NaLiBe₂Bi₂ (P-3m1, No. 164); GGA-PBEsol (remark: without LO-TO splitting); highest-frequency Γ mode without LO–TO splitting: 436 cm^-1
Pt₂CoAl (P4/mmm, No. 123); HSE (remark: without LO-TO splitting); highest-frequency Γ mode without LO–TO splitting: 252 cm^-1
Ba₂SrWO₆ (I4/m, No. 87); PET-OMAD-S (machine-learned potential) (remark: without LO-TO splitting); highest-frequency Γ mode without LO–TO splitting: 792 cm^-1
Nb₄Rh₄Sn₃Sb (P-43m, No. 215), +0.5% equibiaxial strain in (111); GGA-PBEsol (remark: without LO-TO splitting); highest-frequency Γ mode without LO–TO splitting: 225 cm^-1
Sn₅Si₇ (P3m1, No. 156); PET-OMAD-S (machine-learned potential) (remark: without LO-TO splitting); highest-frequency Γ mode without LO–TO splitting: 444 cm^-1
Ag7Sn (Fm-3m), +1% biaxial strain in the (111) plane; HSE (remark: without LO-TO splitting); highest-frequency Γ mode without LO–TO splitting: 157 cm^-1
Ta₃Nb₄ (I4/mmm, No. 139); r²SCAN (remark: without LO-TO splitting); highest-frequency Γ mode without LO–TO splitting: 202 cm^-1
CaPd₂Sn (R-3m, No. 166), +4.5% uniaxial deformation along [1-100]; PET-OMat-S (machine-learned potential) (remark: without LO-TO splitting); highest-frequency Γ mode without LO–TO splitting: 216 cm^-1
Lu₂O₂Se (P-3m1, No. 164); GGA-PBEsol (remark: without LO-TO splitting); highest-frequency Γ mode without LO–TO splitting: 474 cm^-1
Sc2HfO5 (C2/c), on the lattice of Lu2HfO5; r²SCAN (remark: without LO-TO splitting); highest-frequency Γ mode without LO–TO splitting: 665 cm^-1
YNiSi₂ (Amm2, No. 38); r²SCAN (remark: without LO-TO splitting); highest-frequency Γ mode without LO–TO splitting: 549 cm^-1
In7N3Sb4 (R3), at 2 GPa; GGA-PBEsol (remark: without LO-TO splitting); highest-frequency Γ mode without LO–TO splitting: 503 cm^-1